Simulation summary

pristine (010) facet of Pnma NiSi (smallest lattice constant b), F atom (in F5Mo; bonded to Mo; one of 2 alike) of reacted MoF6 (split into F4Mo (on Ni and Si) and 2 × F (on Si)), surface concentration Γ = 0.89 nm⁻² by r2SCAN+rVV10 (remark: the thin slab distorts; the surface is metastable, as it has a lower form; other products may be lower) -> F–Mo bond length 1.85 Å, height relative to the topmost heavy atom of the surface before adsorption 3.4 Å
gaseous molybdenum hexafluoride (MoF6), F atom (bonded to Mo; one of 6 alike), isolated molecule by r2SCAN+rVV10 -> F–Mo bond length 1.83 Å
bare α-Al2O3(0001), F atom (in F5Mo; bonded to Mo, and to Al of the surface; one of 3 alike) of the adsorbed product of the step MoF6 → MoF5* + F*, coverage 0.73 per nm² by r2SCAN+rVV10 (remark: the product may have lower forms) -> F–Mo bond length 2.19 Å, adsorbate–surface F–Al bond length 1.76 Å, height relative to the topmost heavy atom of the surface before adsorption 1.8 Å
W(110) (clean surface), F atom (in F5Mo; bonded to Mo) of the adsorbed product of the step MoF6 → MoF5* + F*, surface concentration Γ = 0.88 nm⁻² by r2SCAN+rVV10 (remark: the product may have lower forms) -> F–Mo bond length 1.89 Å, height relative to the topmost heavy atom of the surface before adsorption 4.0 Å
pristine surface of amorphous InGaZnO4, F atom (bonded to Mo, and to Zn of the surface) of intact adsorbed MoF6, surface concentration Γ = 0.86 nm⁻² by r2SCAN+rVV10 (remark: one small patch, and a learned potential made the glass; partly dissociated, with a bond stretched by over 18%; a bond of the surface opens) -> F–Mo bond length 1.97 Å, adsorbate–surface F–Zn bond length 2.18 Å, height relative to the topmost heavy atom of the surface before adsorption 0.5 Å
clean c-TaN(100) with a distorted structure, F atom (bonded to Mo, and to Ta of the surface; one of 4 alike) of intact adsorbed MoF6, surface concentration Γ = 0.65 nm⁻² by r2SCAN+rVV10 (remark: the thin slab distorts; the surface is metastable, as it has a lower form; at best metastable, as a reacted form is lower) -> F–Mo bond length 2.10 Å, adsorbate–surface F–Ta bond length 2.06 Å, height relative to the topmost heavy atom of the surface before adsorption 1.4 Å